formula  space group  theory  result
IrMnAgCl₆  P3̄1c  r2SCAN+U  mean net atomic charge of Ag from Bader analysis 0.67 e; mean net atomic charge of Mn from Bader analysis 1.45 e; mean net atomic charge of Ir from Bader analysis 1.05 e; mean net atomic charge of Cl from Bader analysis -0.53 e
BaSrCd2O2S2  P3m1  r2SCAN  mean net atomic charge of Ba from Bader analysis 1.51 e; mean net atomic charge of Sr from Bader analysis 1.59 e; mean net atomic charge of Cd from Bader analysis 0.95 e; mean net atomic charge of O from Bader analysis -1.38 e; mean net atomic charge of S from Bader analysis -1.12 e
Yb₂SI₂  R3̄m  r2SCAN+rVV10  mean net atomic charge of Yb from Bader analysis 1.49 e; mean net atomic charge of S from Bader analysis -1.56 e; mean net atomic charge of I from Bader analysis -0.71 e
KAg5Cl6  C2/m  r2SCAN  mean net atomic charge of K from Bader analysis 0.84 e; mean net atomic charge of Ag from Bader analysis 0.61 e; mean net atomic charge of Cl from Bader analysis -0.65 e
BiIn₂Ba  Cmcm  r2SCAN+rVV10  mean net atomic charge of Ba from Bader analysis 1.29 e; mean net atomic charge of In from Bader analysis -0.26 e; mean net atomic charge of Bi from Bader analysis -0.78 e
CuZrGe₂  P4/nmm  r2SCAN  mean net atomic charge of Zr from Bader analysis 1.53 e; mean net atomic charge of Cu from Bader analysis -0.17 e; mean net atomic charge of Ge from Bader analysis -0.68 e
Mn2Zn  I4/mmm  r2SCAN  mean net atomic charge of Mn from Bader analysis 0.23 e; mean net atomic charge of Zn from Bader analysis -0.45 e
Ba₂ICl₃  P4̄m2  r2SCAN+rVV10  mean net atomic charge of Ba from Bader analysis 1.60 e; mean net atomic charge of I from Bader analysis -0.71 e; mean net atomic charge of Cl from Bader analysis -0.83 e
Ni₃CrP₄  Pm  r2SCAN  mean net atomic charge of Cr from Bader analysis 0.94 e; mean net atomic charge of Ni from Bader analysis 0.24 e; mean net atomic charge of P from Bader analysis -0.41 e
RuCaBO₅  C2/c  r2SCAN  mean net atomic charge of Ca from Bader analysis 1.62 e; mean net atomic charge of Ru from Bader analysis 2.15 e; mean net atomic charge of B from Bader analysis 2.42 e; mean net atomic charge of O from Bader analysis -1.24 e
Co₃Si  Pnma  r2SCAN  mean net atomic charge of Co from Bader analysis -0.14 e; mean net atomic charge of Si from Bader analysis 0.41 e
Pb₂MnAlO₈B₂  P2₁/c  r2SCAN+U  mean net atomic charge of Pb from Bader analysis 1.39 e; mean net atomic charge of Mn from Bader analysis 1.86 e; mean net atomic charge of Al from Bader analysis 2.60 e; mean net atomic charge of B from Bader analysis 2.40 e; mean net atomic charge of O from Bader analysis -1.51 e